Calculated properties

| crystal | symmetry | case | theory | remark | result | expt. |
|---|---|---|---|---|---|---|
| InGaSeTe | R3m | sheet, 1 layer | PET-OMAD-S+D3(BJ) (machine-learned potential) | - | heat of formation -0.18 eV/atom | - |
| InAl3AsSb3 | R3m | Hg substituting for In, 1 in 4 | vdW-DF2 | doubtful | total magnetic moment per cell 0.000 μ_B; largest on-site spin moment 0.000 μ_B | - |
| beta-Y$_2$Si$_2$O$_7$ | C2/m | Ga-for-Si substitution, doped with 25% gallium | HSE06 | - | calculated widest DOS gap near the Fermi level E$_F$ 4.963 eV; calculated occupied-unoccupied gap 1.115 eV; total magnetic moment per cell 1 μ_B; largest on-site spin moment 0.630 μ_B | - |
| monoclinic Y$_2$GeSiO$_7$ | Cm | Cl-for-O substitution (site 1 of 5), 1/21 substitution | HSE06@PBE | doubtful | calculated widest DOS gap near the Fermi level E$_F$ 2.157 eV | - |
| BN | - | 2D sheet | HSE06 | - | EA 0.95 eV | - |
| monoclinic Al$_4$GeO$_8$ | C2/m | - | HSE06@PBE | - | calculated E$_g$ 5.91 eV | - |
| AlN | - | (11$\bar{2}$0) facet, 9.4 Å thick | MACE-MPA-0 (machine-learned potential) | - | surface formation energy 2.12 J m⁻² | - |
| Sr2TiNbO6 | P4/mmm | neutral O vacancy (next to 2 Nb), 30-atom cell, from the pure elements | r2SCAN+D3(BJ)-ATM | doubtful: it includes the strain energy of another functional's geometry | E$_f$ 6.51 eV | - |
| orthorhombic PdCo$_6$AgIn$_4$ | Pmm2 | - | GGA-PBE | - | volumetric mass density 8.277 g cm⁻³; average distance from each atom to its closest neighbor 2.561 Å; a 4.539 Å; unit-cell parameter b 5.120 Å; lattice constant c 8.867 Å; average distance from Co to its 10 nearest neighbors 2.621 Å | - |
| rhombohedral MoS$_2$ | - | 2D sheet, 3 monolayers | HSE06@PBE | doubtful | EA 3.83 eV | MoS2 (P63/mmc): electron affinity 4 eV |
| rhombohedral ordered InTe$_{0.5}$Se$_{0.5}$ | R3m | 2D sheet, 3 monolayers | r2SCAN+D3(BJ) | - | conduction-band effective mass 0.15 m₀ | - |
| tetragonal NaFeAs | P4/nmm | neutral Fe-site vacancy, periodic cell with 24 atoms | r2SCAN+rVV10 | - | density of states within about 0.4 eV of the Fermi energy 0.543 states/eV per atom | - |
| WGeSi | I4mm | - | PET-OMAD-S (machine-learned potential) | - | elastic constant C$_{44}$ 151.8 GPa | - |
| BiSb3S6 | Cm | - | rev-vdW-DF2 | - | hole conductivity effective mass (directional harmonic mean) 1.296 m₀ | - |
| trigonal Hf$_2$ZrS$_6$ | P$\bar{3}$m1 | - | vdW-DF-cx | - | calculated widest DOS gap near the Fermi level E$_F$ 0.709 eV; calculated occupied-unoccupied gap 0.709 eV | - |
| hexagonal Nb$_3$CN$_2$ | P$\bar{6}$m2 | - | SevenNet-l3i5 (machine-learned potential) | - | minimum optical phonon frequency ω$_{min}$ at the Γ point (imaginary modes negative) 131.8 cm⁻¹ | - |